DFT results

Compound & Symmetry & Functional & Remark & ΔH$_{mix}$ relative to MgY$_{3}$Ga$_{2}$ (P4/mmm) and MgY$_{3}$Si$_{2}$ (P4/mmm) [meV/atom] \\
\hline
tetragonal Mg$_{2}$Y$_{6}$GaSi$_{3}$ & I4mm & r2SCAN & doubtful: the cell and its end members may not have kept one structure & 5.185 \\